[HSE06 on r²SCAN geometries] low-density a-InGaZnO4 (ρ = 5.53 g/cm³), O atom (bonded to 1 In, 1 Ga and 2 Zn at 1.87 to 2.48 Å), non-defective cell, melt-quench realization 2 (remark: such values missed their lab check; a learned potential made the glass): quadrupole coupling C_Q of ¹⁷O = 3.43 MHz
[HSE06 hybrid DFT] beta-gallia, substitutional C on the O site (CO), O site type: 3 × Ga at mean 1.91 Å, spin polarization 0 μB at q = +4 and 1 μB at q = +3, metastable minimum used for q = +4 (remark: it has rearranged away from the named sites; one charge is never the lowest (negative U); an unsure charge correction): transition level above valence band (+4/+3) = 2.25 eV, transition level below conduction band (+4/+3) = 1.96 eV
[HSE06 ΔSCF on r²SCAN+rVV10 geometries] surface-hydroxylated m-HfO2(-111) (2.3 OH_t and 2.3 OH_br per nm²), C atom (in C2F3O2; bonded to 2 O and C) of reacted CF3COOH (split into C2F3O2 (on Hf) and H (on O)), at a coverage of 0.76/nm² (remark: its lab check passed, but had no case like this; other products may be lower; less sure, as electrons probably drifted into a level that the hole pulls down): core-level C 1s binding energy (from the vacuum level of the adsorbate-free surface, calibrated to one measured line) = 294.68 eV
[HSE06 hybrid DFT] elemental silicon (Si), Ni substitutional (NiSi), charge +1, spin 1/2, about C3v symmetry, nucleus: Si with 4 Si at 2.35 to 2.37 Å, 5.99 Å from the atom with the most spin, mean of 3 alike (remark: sensitive to the k-mesh; the isotropic part lacks core polarization): principal ²⁹Si hyperfine value (smallest in size) = -3.31 MHz, principal ²⁹Si hyperfine value (middle in size) = -3.65 MHz, principal ²⁹Si hyperfine value (largest in size) = -7.95 MHz
[r²SCAN+rVV10] amorphous SiO2 surface with Si-CH3 species at an areal density of 4.1 nm⁻², Cl atom (in Cl3Hf; bonded to Hf; one of 3 alike) of reacted HfCl4 (split into Cl3Hf (on O) and Cl (on Si)), at a coverage of 0.69/nm² (remark: one small patch, and a learned potential made the glass; other products may be lower): bond length Cl-Hf = 2.33 Å, height above the adsorbate-free surface's top heavy atom = 2.1 Å
[LAK + defect scattering theory] molybdenum (Mo) (space group Im-3m), Ir substitutional (IrMo): residual resistivity in the dilute limit = 4.88 μΩ cm per at.%
[RPBE//rev-vdW-DF2] surface step CCHCHCHC(C)CHC* + O* → CCHC(C)CHCHCC* + OH* on the (0001) face of ruthenium: activation barrier from the separately adsorbed reactants = 2.02 eV
[DD-RSH-CAM] arsenic(III) selenide (As2Se3) (space group C2/m), substitutional Ru on the As site (RuAs), 4i site, CN = 6 (Se), mean d = 2.68 Å (remark: this charge state isn't settled): distance from the Ru atom to its nearest neighbour, Se (charge +2) = 2.43 Å, displacement of the Ru atom from the lattice site (charge +2) = 0.11 Å, distance from the Ru atom to its nearest neighbour, Se (charge +1) = 2.48 Å, displacement of the Ru atom from the lattice site (charge +1) = 0.16 Å, distance from the Ru atom to its nearest neighbour, Se (charge 0) = 2.50 Å, displacement of the Ru atom from the lattice site (charge 0) = 0.19 Å